DFT results

At the DFT (r2SCAN) level, the (101) surface of Ti4WGe3 (I4/mcm) (9.0 Å film) shows an E_surf of 1.99 J/m².

According to r²SCAN+SOC, a (110)-oriented BiCuZn surface (F-43m, cubic) (4.4-Å-thick slab) (remark: doubtful: it includes the strain energy of another functional's geometry) has an E_surf of 0.30 J/m².

According to DFT (r2SCAN), the (11-20) surface of Ru5Pt (P-6m2) (5.4 Å film) has an E_surf of 3.23 J/m².

According to r²SCAN+SOC, a (110)-oriented B2 RuV surface (6.3-Å-thick slab) has an E_surf of 2.49 J/m².

According to PET-OMat-S (machine-learned potential), a (11-20)-oriented AuPSr surface (P-6m2, hexagonal) (6.4-Å-thick slab) has an E_surf of 0.74 J/m².

At the DFT-PBEsol level, a (11-20)-oriented O2ScY surface (R-3m, rhombohedral) (10.6-Å-thick slab) shows an E_surf of 1.12 J/m².

At the hybrid DFT (HSE06) level, a (110)-oriented CGe2 surface (I4_1/amd, tetragonal) (11.0-Å-thick slab) (remark: doubtful: it includes the strain energy of another functional's geometry) shows an E_surf of 1.41 J/m².

At the PET-OMat-S (machine-learned potential) level, the (111) surface of Ni6Zn2C (Fm-3m) (8.3 Å film) shows an E_surf of 1.76 J/m².

According to SevenNet-0 (machine-learned potential), the (100) surface of SrCuSeF (P4/nmm) (6.0 Å film) has an E_surf of 0.50 J/m².

According to DFT (r2SCAN), a (100)-oriented AlCu2InSe4 surface (I-42m, tetragonal) (5.7-Å-thick slab) (remark: doubtful: it includes the strain energy of another functional's geometry) has an E_surf of 0.69 J/m².

According to DFT-PBEsol, a (010)-oriented CaHfLa2O6 surface (P2_1/c, monoclinic) (6.0-Å-thick slab) has an E_surf of 1.04 J/m².

At the DFT-PBEsol level, the (110) surface of HfZrCoNi (Amm2) (3.8 Å film) shows an E_surf of 2.11 J/m².

According to vdW-DF3-opt2, a (11-20)-oriented Mo4Nb2W3 surface (P-3m1, trigonal) (8.9-Å-thick slab) (remark: doubtful: it includes the strain energy of another functional's geometry) has an E_surf of 3.18 J/m².

At the HSEsol+SOC level, a (110)-oriented Cu2HfSc3 surface (P4/mmm, tetragonal) (6.8-Å-thick slab) (remark: doubtful: it includes the strain energy of another functional's geometry) shows an E_surf of 1.55 J/m².

According to HISS, a (010)-oriented ordered Cd0.5Zn0.5S surface (Cm, monoclinic) (5.9-Å-thick slab) (remark: doubtful: it includes the strain energy of another functional's geometry) has an E_surf of 0.50 J/m².

At the WC level, a (001)-oriented ScSiTi surface (P4/nmm, tetragonal) (14.3-Å-thick slab) (remark: doubtful: it includes the strain energy of another functional's geometry) shows an E_surf of 1.10 J/m².

According to DFT-PBEsol, a (10-10)-oriented InMg2Y3 surface (P-3m1, trigonal) (9.1-Å-thick slab) has an E_surf of 1.20 J/m².

At the DFT (LDA) level, the (001) surface of K2IrO4 (C2/m) (11.6 Å film) (remark: doubtful: it includes the strain energy of another functional's geometry) shows an E_surf of 0.52 J/m².

At the HSE12s level, a (100)-oriented CoCrRh2 surface (I4/mmm, tetragonal) (7.4-Å-thick slab) (remark: doubtful: it includes the strain energy of another functional's geometry) shows an E_surf of 1.91 J/m².

At the DFT-PBEsol level, a (100)-oriented Mg2Ru2Sn surface (P4/mbm, tetragonal) (9.9-Å-thick slab) shows an E_surf of 1.65 J/m².

At the BEEF-vdW level, the (110) surface of FeCo2Ni (P4mm) (7.0 Å film) (remark: doubtful: it includes the strain energy of another functional's geometry) shows an E_surf of 2.40 J/m².

At the DFT-PBEsol level, a (001)-oriented YZn3 surface (Pnma, orthorhombic) (9.9-Å-thick slab) shows an E_surf of 1.32 J/m².

According to hybrid DFT (HSE06), a (001)-oriented In3S2Se2 surface (C2/m, monoclinic) (19.9-Å-thick slab) (remark: doubtful: it includes the strain energy of another functional's geometry) has an E_surf of 0.20 J/m².

At the DFT (r2SCAN) level, the (001) facet of cadmium telluride (CdTe) (Pnma, orthorhombic) (7.7-Å-thick slab) (remark: doubtful: the cells may differ in a second way, such as a distortion that only some of them made, so their differences needn't come from the stated change) shows an E_surf of 0.11 J/m².

According to DFT (LDA), a (100)-oriented Ag3Au4Sn2 surface (C2/m, monoclinic) (4.4-Å-thick slab) (remark: doubtful: it includes the strain energy of another functional's geometry) has an E_surf of 1.25 J/m².

According to r²SCAN+D3(BJ)-ATM, a (101)-oriented CuGa5Ti4 surface (P4/m, tetragonal) (13.1-Å-thick slab) has an E_surf of 2.40 J/m².

At the DFT (r2SCAN) level, a (110)-oriented AlBInP3 surface (Pmn2_1, orthorhombic) (10.5-Å-thick slab) shows an E_surf of 1.04 J/m².

According to PBEsol+SOC, a (001)-oriented NpS2 surface (P4/nmm, tetragonal) (14.9-Å-thick slab) has an E_surf of 0.62 J/m².

According to hybrid DFT (HSE06), the (100) surface of Sr2In2O5 (C2/m) (14.4 Å film) has an E_surf of 0.57 J/m².

At the HISS level, a (100)-oriented Nb2Si2V surface (P4/mbm, tetragonal) (13.0-Å-thick slab) (remark: doubtful: it includes the strain energy of another functional's geometry) shows an E_surf of 2.90 J/m².

According to HISS, a (11-20)-oriented N4NbZr3 surface (R-3m, rhombohedral) (8.0-Å-thick slab) (remark: doubtful: it includes the strain energy of another functional's geometry) has an E_surf of 2.91 J/m².

According to vdW-DF3-opt2, a (100)-oriented AuPtW surface (P4/nmm, tetragonal) (9.7-Å-thick slab) (remark: doubtful: it includes the strain energy of another functional's geometry) has an E_surf of 2.39 J/m².